Simulation summary

Within HISS, an O vacancy with added 2 F near the interface of HfO2/SiO2 on Si(001) (model 2) (in the silicon, 0.0 Å away from interface 1 with SiO₂, top (001) face) (remark: one site in one model; a metastable level in HSE06; the same calculation in HSE06 missed its lab check) is found to have a +2/+1 CTL with respect to the VBM of Si of 0.62 eV.

Within DFT-r2SCAN, As on Si's site near the interface of SiO2 on Si(001) (model 3) (1.6 Å from interface 2 in a-SiO₂, coordinated by 4 O) (remark: one site in one model; the same calculation in HSE06 missed its lab check) is found to have a 0/-1 CTL with respect to the VBM of Si of 0.66 eV.

Within HISS, the oxygen vacancy with added chlorine near the interface between Si₄O₅N₂ and (001) silicon (0.3 Å deep in a-Si₄O₅N₂, measured from interface 1) (remark: one site in one model; the passivant doesn't stay bonded at the defect; its depth differs with its charge; the same calculation in HSE06 missed its lab check) is found to have a 0/-1 CTL with respect to the VBM of Si of 1.13 eV.

an Si2N• center near the Si₃N₄/Si(001) interface (0.6 Å on the silicon side of interface no. 1) was studied in HISS (remark: one site in one model; one charge is only metastable; the same calculation in HSE06 failed its lab check), where its +1/0 CTL with respect to the VBM of Si equals -0.10 eV.

a near-interface P–H complex (P on the Si site) in HfO₂/Si(001) (in the silicon, 8.5 Å away from interface 1 with HfO₂, top (001) face) was studied in HISS (remark: one site in one model; a metastable level in HSE06; the passivant doesn't stay bonded at the defect; the same calculation in HSE06 missed its lab check), where its +2/+1 CTL with respect to the VBM of Si equals 0.58 eV and its +1/0 CTL with respect to the VBM of Si equals 0.43 eV.

Within HISS, interstitial H near the interface of Al2O3 on Si(001) (0.0 Å into the amorphous Al2O3 from interface 2, the lower (001) face of Si against Al2O3, bonded to 1 Si at charge +1, bonded to 1 Si at charge -1) (remark: one site in one model; the same calculation in HSE06 missed its lab check) is found to have a +1/-1 CTL with respect to the VBM of Si of 0.40 eV.

Within DFT-r2SCAN, interstitial O near the interface of ZrO2/SiO2 on Si(001) (2.4 Å into the amorphous SiO2 from interface 3, the second interface of SiO2 with ZrO2, bonded to 2 Si at charge 0, bonded to 2 Si at charge -2) (remark: one site in one model; one charge is only metastable; the defect moves or rebonds away from this site; not converged with the cell's size; the same calculation in HSE06 missed its lab check) is found to have a 0/-1 CTL with respect to the VBM of Si of -0.78 eV, a 0/-2 CTL with respect to the VBM of Si of -1.11 eV and a -1/-2 CTL with respect to the VBM of Si of -1.44 eV.

O_i near the interfaces of the Hf₀.₅Zr₀.₅O₂/SiO₂/Si(001) stack (1.5 Å into the amorphous SiO2 from interface 2, the first interface of SiO2 with Hf0.5Zr0.5O2, bonded to 1 O + 1 Si at charge 0, bonded to 2 Si at charge -2) was studied in DFT-r2SCAN (remark: one site in one model; one charge is only metastable; the defect moves or rebonds away from this site; its depth differs with its charge; the same calculation in HSE06 missed its lab check), where its 0/-1 CTL with respect to the VBM of Si equals -0.58 eV.

Within DFT-HSE06, an N vacancy near the interface of Si2N2O on Si(001) (4.3 Å into the amorphous Si2N2O from interface 1, at a site bonded to 3 Si) (remark: one site in one model; this method missed its lab check) is found to have a +1/0 CTL with respect to the VBM of Si of 0.30 eV, a depth of the (+1/0) transition level below the Si conduction band edge of 0.82 eV, a +1/0 trap level above the valence band edge of amorphous Si₂N₂O of 1.96 eV, a thermodynamic transition level (+1/0), energy below the conduction band minimum of amorphous Si₂N₂O of 3.05 eV, a 0/-1 CTL with respect to the VBM of Si of 1.05 eV and a depth of the (0/-1) transition level below the Si conduction band edge of 0.08 eV.